Calculated properties

Si vacancy near the interface of nitrided SiO₂ on the polar faces of 4H-SiC, 6.4 Å into the 4H-SiC from interface 2, the C face, (000-1), of 4H-SiC against nitrided SiO2, at a site bonded to 4 C | DFT-HSE06 (remark: one site in one model; the defect moves or rebonds away from this site; this method missed its lab check) | Fermi contact term of the C1̄3 hyperfine interaction on the highest-spin-density atom, charge state 0: 62.6 MHz